Computed values

compound & case & theory & remark & conduction band minimum below the vacuum level [eV] \\
\hline
ordered SiAs₀.₅P₀.₅ & two-dimensional structure, -1% equibiaxial in-plane strain & HSE06@PBE & doubtful & 3.47 \\
WS2 & sheet & MS2 & - & 3.84 \\